Compound	Space group	Method	E_f [eV/atom]
NaTiVF6	C2/c	r2SCAN+U	-3.29
Ba2AuTe3	Cmcm	r2SCAN+rVV10	-1.33
YNiGa4	Cmcm	r²SCAN	-0.56
Pd3AuGa	P-1	r²SCAN	-0.39
Sr5Cd4In	P4/mmm	r²SCAN	-0.38
C4H6Cl2CuN2O2	Pc	r2SCAN+rVV10	-0.50
Ti6O2N	Pnnm	r²SCAN	-1.80
Ge5AsTe4	I4/mmm	r2SCAN+rVV10	0.05
Sc3Zn2	P4/mmm	r²SCAN	-0.31
PuRhGa	P-62m	r²SCAN	-0.77
Tl2MgSnCl6	P21/c	r2SCAN+rVV10	-1.51
Sc3CS2	Immm	r²SCAN	-1.74
ScZrFe2	Fm-3m	r²SCAN	0.04
IrVI6	P-31m	r2SCAN+U+rVV10	-0.36
La2Pd5Zn12	R-3m	r²SCAN	-0.47
Cm2PoS2	P-3m1	r2SCAN+rVV10	-1.95
AmIF	P4/nmm	r2SCAN+rVV10	-2.80
Tm4Si2O7S3	I41/amd	r²SCAN	-3.19
VSbS4	C2/m	r2SCAN+rVV10	-0.65
BaCuScTe3	Cmcm	r2SCAN+rVV10	-1.37
MgGaGe	R-3m	r²SCAN	-0.05
Ra2HgO2I2	C2/m	r2SCAN+rVV10	-1.98
Cs2NaAsS4	C2/m	r2SCAN+rVV10	-1.04
SiH2Se	Pnna	r2SCAN+rVV10	-0.20
ScMnFeGe2	I-4m2	r²SCAN	-0.42
CeY2UO8	Pmmm	r²SCAN	-3.73
Mg2NbB6	P6/mmm	r²SCAN	-0.42
Y2AgBi4	P-4m2	r2SCAN+rVV10	-0.56
Sc11Ag4Zn9	Cmmm	r²SCAN	-0.32
Rh2NbSi	P4/mmm	r²SCAN	-0.73
C4H4CuO6	P21212	r2SCAN+rVV10	-0.82
NbCo4Ru	F-43m	r²SCAN	-0.09